Relaxed structures from a DFT study of the gas-phase protolysis NbH3Cp2 + HCl → NbH3CpCl + CpH

They can include metastable forms and fragments. Learned potentials proposed many of the starting structures.

The reactants' complex (10 C, 1 Cl, 14 H and 1 Nb atoms, singlet), relaxed in ωB97X-D3(BJ):
26
pbc="F F F"
Nb 0.271 0.231 -0.265
C -1.42 1.52 0.776
H -2.446 1.485 0.413
C -0.856 0.673 1.778
H -1.366 -0.13 2.309
C 0.488 1.068 1.977
H 1.183 0.632 2.692
C 0.774 2.129 1.073
H 1.726 2.645 0.974
C -0.419 2.428 0.35
H -0.54 3.223 -0.383
C 0.665 -1.315 -2.026
H 1.6 -1.304 -2.582
C -0.516 -0.588 -2.361
H -0.645 0.059 -3.226
C -1.496 -0.883 -1.38
H -2.509 -0.484 -1.351
C -0.933 -1.81 -0.451
H -1.429 -2.238 0.419
C 0.391 -2.093 -0.867
H 1.078 -2.784 -0.383
H 1.876 0.654 -0.791
H 1.632 -0.53 0.531
H 0.515 1.363 -1.534
Cl 1.079 -2.408 2.64
H 1.298 -1.544 1.67
